Computed values

hafnia [Pbcn]; SevenNet-l3i5 (machine-learned potential); E$_{form}$: -3.5 eV per atom [measured: HfO2 (phase not stated): formation enthalpy -271.1 kcal/mol (298 K)]
LuSc$_{3}$HfN$_{4}$ [Cm]; r2SCAN; E$_{form}$: -1.9 eV per atom
Co$_{2}$Ge$_{3}$ [C2/c]; PBEsol; E$_{form}$: -0.2 eV per atom
molybdenum disilicide [Pnma]; BLYP (remark: doubtful: it includes the strain energy of another functional's geometry); E$_{form}$: -0.2 eV per atom [measured: MoSi2 (tetragonal, I4/mmm): formation enthalpy -131.5 kJ/mol]
Pb4STe3 [C2/m]; rSCAN (remark: doubtful: it includes the strain energy of another functional's geometry); E$_{form}$: -0.5 eV per atom
Cd4MgS3TeSe [Cm]; SevenNet-0 (machine-learned potential); E$_{form}$: -0.7 eV per atom
CuAgNb$_{2}$O$_{6}$ [P2$_{1}$]; PBEsol; E$_{form}$: -1.9 eV per atom
Hf3Co2Ga4 [P-6]; LDA; E$_{form}$: -0.6 eV per atom
aluminium arsenate [Cmmm]; vdW-DF-cx (remark: doubtful: it includes the strain energy of another functional's geometry); E$_{form}$: -2.0 eV per atom [measured: AlAsO4 (P3121): formation enthalpy -1431.1 kJ/mol (298.15 K)]
Hf$_{3}$Nb$_{2}$Mo$_{3}$C$_{4}$ [P3m1]; SG4; E$_{form}$: -0.3 eV per atom
Ag$_{8}$SiGe$_{3}$S$_{12}$ [P1]; PBEsol; E$_{form}$: -0.3 eV per atom
V$_{3}$TeSe [Cmcm]; rev-vdW-DF2 (remark: doubtful: it relaxed to a cell whose proportions differ from the given one's by over 8%); E$_{form}$: -0.4 eV per atom
ThAu2Si2 [I4/mmm]; r2SCAN+SOC (remark: doubtful: it includes the strain energy of another functional's geometry); E$_{form}$: -0.6 eV per atom
CoCu$_{2}$Al$_{2}$ [I4mm]; r2SCAN+rVV10 (remark: doubtful: it includes the strain energy of another functional's geometry); E$_{form}$: -0.2 eV per atom
Sc$_{4}$Te$_{3}$Se [Pm-3m]; PBEsol; E$_{form}$: -1.2 eV per atom
Sc$_{5}$SbSe$_{5}$ [C2/m]; r2SCAN; E$_{form}$: -1.8 eV per atom